L12-ordered Fe3Pd
functional: DFT-PBEsol
density of states within about 0.2 eV of the Fermi level: 1.096 states/eV per atom
mean Fermi velocity: 3.195 10⁵ m/s
spin polarisation near the Fermi level: -67.46 %
largest spin moment on one atom: 2.661 μB